We ran DFT (PBEsol) on Al3Pd2 (P6_3/mmc, no. 194) (at a pressure of 6 GPa) and found that its average DOS within approximately ±0.2 eV of the Fermi level is 0.384 states/eV per atom.